First-principles data

compound; symmetry; system; theory; remark; result
ion-pair production in the gas phase (e + RhCl₂(NH₂) → RhCl(NH₂)⁺ + Cl⁻ + e); -; -; r2SCAN-D4//ωB97X-D3(BJ); "not checked against measurements; a ground state's spin is unsure"; thermodynamic threshold energy at 0 K 8.04 eV
gaseous MnMe(CO)⁻; -; quartet, anion of: carbonyl(methyl)manganese; B2GP-PLYP-D3(BJ)//ωB97X-D3(BJ); -; ΔE(quartet → sextet) excluding zero-point energy 0.23 eV
TiC; Fm3̄m, #225; magnesium in an interstitial position; DFT (r2SCAN); "not checked against measurements; it pushes an atom of C off its site"; heat of solution of Mg from bulk magnesium 7.65 eV
AlMeCl2 adsorbed on hydroxylated monoclinic HfO2(-111), with 2.3 terminal OH and 2.3 bridging OH per nm²; -; coverage 0.76 per nm², intact; HSE06-D3//r2SCAN+rVV10; "not checked against measurements; counts from the monomer, though the vapour can be largely dimers; a bond of the surface opens"; adsorbate binding energy Eb (more negative = stronger binding) -3.38 eV
GaN; -; missing nitrogen atom, charge +3, atom: N with 4 Ga at 1.87 to 1.99 Å, 3.2 Å from the defect; PBEsol ΔSCF on r2SCAN geometries; such values missed their lab check; N 1s core-level shift relative to the perfect crystal 1.32 eV
Hf5Ge3; P63/mcm; r2SCAN structure; hybrid DFT (HSE06); -; "ballistic-limit conductance per cross-sectional area, current crossing the (0001) plane 0.375 ×10¹⁵ S/m²; ballistic-limit conductance per cross-sectional area, current crossing the (101̄0) plane 0.250 ×10¹⁵ S/m²; ballistic-limit conductance per cross-sectional area, current crossing the (112̄0) plane 0.249 ×10¹⁵ S/m²; ballistic-limit conductance per cross-sectional area, current crossing the (101̄1) plane 0.350 ×10¹⁵ S/m²"
gas-phase dissociative ionization e⁻ + SiH(NEt2) → Si(NEt2)⁺ + H + 2 e⁻; -; -; CCSD(T)//ωB97X-D3(BJ); not checked against measurements; thermodynamic threshold energy at 0 K 9.34 eV
amorphous HfO₂ on an amorphous InGaZnO₄ substrate; -; model's only O atom bonded to three In and one Hf in the amorphous InGaZnO4 in a stack; PBEsol on HSE06 geometries; "atoms' shifts narrowly missed their lab check; one small model of the interface"; initial-state O 1s BE shift vs. the mean BE inside a-InGaZnO₄ -0.25 eV